Calculated properties

| formula | symmetry | functional | result |
|---|---|---|---|
| Sr2ZnGa | P2_1/m | r2SCAN | Sr-4d N(E_F) per eV per Sr atom 0.57; Zn-3d N(E_F) per eV per Zn atom 0.006; Ga-4s N(E_F) per eV per Ga atom 0.022; Ga-4p N(E_F) per eV per Ga atom 0.69 |
| FeIr2Cu | C2/m | r2SCAN | Fe-3d N(E_F) per eV per Fe atom 0.71; Ir-5d N(E_F) per eV per Ir atom 0.78; Cu-3d N(E_F) per eV per Cu atom 0.21 |
| Li2Tl | Cmcm | r2SCAN | Tl-6s N(E_F) per eV per Tl atom 0.038; Tl-6p N(E_F) per eV per Tl atom 0.66 |
| Ba2NiRhZn6 | R-3m | r2SCAN | Ba-5d N(E_F) per eV per Ba atom 0.86; Ni-3d N(E_F) per eV per Ni atom 0.40; Rh-4d N(E_F) per eV per Rh atom 0.35; Zn-3d N(E_F) per eV per Zn atom 0.009 |
| MoCr4Ir | F-43m | r2SCAN | Mo-4d N(E_F) per eV per Mo atom 1.19; Cr-3d N(E_F) per eV per Cr atom 0.87; Ir-5d N(E_F) per eV per Ir atom 0.59 |
| Ag5Ge2Te7 | C2 | r²SCAN+rVV10 | Ag-4d N(E_F) per eV per Ag atom 0.19; Ge-4s N(E_F) per eV per Ge atom 0.012; Ge-4p N(E_F) per eV per Ge atom 0.039; Te-5s N(E_F) per eV per Te atom 0.004; Te-5p N(E_F) per eV per Te atom 0.62 |
| V2Au | C2/m | r2SCAN | V-3d N(E_F) per eV per V atom 0.98; Au-5d N(E_F) per eV per Au atom 0.15 |
| BaPdAl9 | P6_3/mmc | r2SCAN | Ba-5d N(E_F) per eV per Ba atom 0.34; Pd-4d N(E_F) per eV per Pd atom 0.11; Al-3p N(E_F) per eV per Al atom 0.20 |
| PrCoGe2 | Cmcm | r2SCAN | Pr-5d N(E_F) per eV per Pr atom 0.37; Co-3d N(E_F) per eV per Co atom 0.65; Ge-4s N(E_F) per eV per Ge atom 0.027; Ge-4p N(E_F) per eV per Ge atom 0.18 |
| Sr3Ca2Mg4 | P-3m1 | r2SCAN | Sr-4d N(E_F) per eV per Sr atom 1.31; Ca-3d N(E_F) per eV per Ca atom 0.66 |
| Lu5Co4Si14 | P2_1/c | r2SCAN | Lu-5d N(E_F) per eV per Lu atom 0.40; Lu-4f N(E_F) per eV per Lu atom 0.003; Co-3d N(E_F) per eV per Co atom 0.47; Si-3p N(E_F) per eV per Si atom 0.13 |
| RhInBi | F-43m | r2SCAN | Rh-4d N(E_F) per eV per Rh atom 0.37; In-5s N(E_F) per eV per In atom 0.042; In-5p N(E_F) per eV per In atom 0.28; Bi-6s N(E_F) per eV per Bi atom 0.039; Bi-6p N(E_F) per eV per Bi atom 0.44 |
| Sc4MgRhGa2 | R-3m | r2SCAN | Sc-3d N(E_F) per eV per Sc atom 0.57; Rh-4d N(E_F) per eV per Rh atom 0.50; Ga-4s N(E_F) per eV per Ga atom 0.024; Ga-4p N(E_F) per eV per Ga atom 0.26 |
| FeCo2ZnC | C2/m | r2SCAN | Fe-3d N(E_F) per eV per Fe atom 0.49; Co-3d N(E_F) per eV per Co atom 0.45; Zn-3d N(E_F) per eV per Zn atom 0.008; C-2p N(E_F) per eV per C atom 0.066 |
| Nb3Mo | Fm-3m | r2SCAN | Nb-4d N(E_F) per eV per Nb atom 0.97; Mo-4d N(E_F) per eV per Mo atom 0.78 |
| YMg8Cu4 | I4/mmm | r2SCAN | Y-4d N(E_F) per eV per Y atom 1.86; Cu-3d N(E_F) per eV per Cu atom 0.082 |
| Sr2Pt4AgGa3 | P-4m2 | r2SCAN | Sr-4d N(E_F) per eV per Sr atom 0.38; Pt-5d N(E_F) per eV per Pt atom 0.27; Ag-4d N(E_F) per eV per Ag atom 0.075; Ga-4s N(E_F) per eV per Ga atom 0.11; Ga-4p N(E_F) per eV per Ga atom 0.50 |
| Ca3PdPt | P2_1/c | r2SCAN | Ca-3d N(E_F) per eV per Ca atom 0.27; Pd-4d N(E_F) per eV per Pd atom 0.075; Pt-5d N(E_F) per eV per Pt atom 0.090 |
| Nb2Ru5Si | Pbam | r2SCAN | Nb-4d N(E_F) per eV per Nb atom 0.26; Ru-4d N(E_F) per eV per Ru atom 0.63; Si-3p N(E_F) per eV per Si atom 0.14 |
| PdAl2 | Fm-3m | r2SCAN | Pd-4d N(E_F) per eV per Pd atom 0.15; Al-3p N(E_F) per eV per Al atom 0.39 |
| Mg4ScS5 | I4/mmm | r2SCAN | Sc-3d N(E_F) per eV per Sc atom 1.28; S-3p N(E_F) per eV per S atom 0.018 |
| Zr2Ir3In2 | R-3m | r2SCAN | Zr-4d N(E_F) per eV per Zr atom 0.24; Ir-5d N(E_F) per eV per Ir atom 0.21; In-5s N(E_F) per eV per In atom 0.037; In-5p N(E_F) per eV per In atom 0.17 |
| Sc5ZrAu6 | Immm | r2SCAN | Sc-3d N(E_F) per eV per Sc atom 0.79; Zr-4d N(E_F) per eV per Zr atom 1.44; Au-5d N(E_F) per eV per Au atom 0.085 |
| ScAg2Al | P63/mmc | r2SCAN | Sc-3d N(E_F) per eV per Sc atom 1.20; Ag-4d N(E_F) per eV per Ag atom 0.080; Al-3p N(E_F) per eV per Al atom 0.55 |
| Ta2Nb3Ru2 | C2/m | r2SCAN | Ta-5d N(E_F) per eV per Ta atom 0.36; Nb-4d N(E_F) per eV per Nb atom 0.52; Ru-4d N(E_F) per eV per Ru atom 0.37 |
| Ag13Ga5 | Pm | r2SCAN | Ag-4d N(E_F) per eV per Ag atom 0.046; Ga-4s N(E_F) per eV per Ga atom 0.080; Ga-4p N(E_F) per eV per Ga atom 0.39 |
| CsK2(CO3)2 | C2/m | r2SCAN | C-2p N(E_F) per eV per C atom 0.001; O-2p N(E_F) per eV per O atom 1.15 |
| HfPtSi2 | Cmcm | r2SCAN | Hf-5d N(E_F) per eV per Hf atom 0.34; Pt-5d N(E_F) per eV per Pt atom 0.043; Si-3p N(E_F) per eV per Si atom 0.056 |
| Ti3Rh4Cu | P4/mmm | r2SCAN | Ti-3d N(E_F) per eV per Ti atom 0.86; Rh-4d N(E_F) per eV per Rh atom 0.51; Cu-3d N(E_F) per eV per Cu atom 0.067 |
| CaTi2Rh2 | I4/mmm | r2SCAN | Ca-3d N(E_F) per eV per Ca atom 0.35; Ti-3d N(E_F) per eV per Ti atom 1.39; Rh-4d N(E_F) per eV per Rh atom 0.23 |
| Y2Ni3CuSn4 | P-4m2 | r2SCAN | Y-4d N(E_F) per eV per Y atom 0.59; Ni-3d N(E_F) per eV per Ni atom 0.42; Cu-3d N(E_F) per eV per Cu atom 0.093; Sn-5s N(E_F) per eV per Sn atom 0.030; Sn-5p N(E_F) per eV per Sn atom 0.28 |
| RhGa5 | Cmcm | r2SCAN | Rh-4d N(E_F) per eV per Rh atom 0.45; Ga-4s N(E_F) per eV per Ga atom 0.071; Ga-4p N(E_F) per eV per Ga atom 0.25 |